Calculated properties

Calculations on Li2KInCl6 [R-3] with rSCAN (remark: doubtful: it includes the strain energy of another functional's geometry) yield an E_form of -1.84 eV/atom.
Calculations on half-Heusler ZrRuTe with r²SCAN yield an E_form of -0.83 eV/atom.
With r2SCAN+SOC, we obtain for HfSn3Zr4N2 [Fmmm] an E_form of -0.43 eV/atom.
Calculations on Ta3WCo2 [Fmm2] with PET-OMat-S (machine-learned potential) yield an E_form of -0.19 eV/atom.
With PET-OMat-S (machine-learned potential), we obtain for BaMgCu2 [R-3m] an E_form of -0.08 eV/atom.
Calculations on CaAl2La [Fm-3m] with BLYP yield an E_form of -0.38 eV/atom.
With optB88-vdW, we obtain for LaPd4Au [Cmmm] (remark: doubtful: it includes the strain energy of another functional's geometry) an E_form of -0.62 eV/atom.
Calculations on Nb3Mo3Al2 [R32] with r²SCAN yield an E_form of -0.26 eV/atom.
Calculations on ScAgCuAl [F-43m] with r²SCAN yield an E_form of -0.36 eV/atom.
Calculations on Zr2SnS2Se4 [P3m1] with rVV10 yield an E_form of -1.07 eV/atom.
Calculations on Ti2SnN [R3m] with PET-OMat-S (machine-learned potential) yield an E_form of -1.09 eV/atom.
With r²SCAN, we obtain for Tl2TeS4 [I4/m] an E_form of -0.13 eV/atom.
With r²SCAN, we obtain for LaYRu2Si2 [P4mm] an E_form of -0.86 eV/atom.
With r²SCAN, we obtain for LaAu2Pt3 [Cmmm] an E_form of -0.69 eV/atom.
With RPA@r2SCAN, we obtain for Ta2Au [Fmmm] an E_form of -0.08 eV/atom.
Calculations on Ba3SnTe4 [Pm-3m] with MS-PBEl (remark: doubtful: it includes the strain energy of another functional's geometry) yield an E_form of -1.42 eV/atom.
Calculations on WIn2PO8 [Cmmm] with MS1 yield an E_form of -1.72 eV/atom.
Calculations on Ca6InGaO2 [Fm-3m] with PBEsol yield an E_form of -1.44 eV/atom.
With r²SCAN, we obtain for Ga3AlP2Sb2 [P3m1] an E_form of -0.33 eV/atom.
Calculations on FrYTe2 [P63/mmc] with PBEsol yield an E_form of -1.36 eV/atom.
With MACE-MPA-0 (machine-learned potential), we obtain for Ba2IrNi [R3m] (remark: doubtful: it includes the strain energy of another functional's geometry) an E_form of -0.14 eV/atom.
With N12, we obtain for TiPtZn [P4/nmm] an E_form of -0.50 eV/atom.
Calculations on CdScSbTe [R3m] with r²SCAN yield an E_form of -0.63 eV/atom.
With r²SCAN, we obtain for RuNiCu2Al4 [Pmmm] an E_form of -0.51 eV/atom.